Computed values

According to r2SCAN+rVV10, the reaction O-H* + PO(OMe)3 → O-PO(OMe)2* + MeOH (first ligand exchange) on OH-terminated α-cristobalite SiO₂(101), 4.9 single SiOH/nm² (1.63 nm² supercell) has a d(H–O) at the TS (bond formed) of 1.05 Å, a d(P–O) at the TS (bond formed) of 2.02 Å, a d(O–H) at the TS (bond cleaved) of 1.44 Å, a d(P–O) at the TS (bond cleaved) of 1.73 Å and a lower bound on the imaginary frequency of the transition state of 426 1/cm.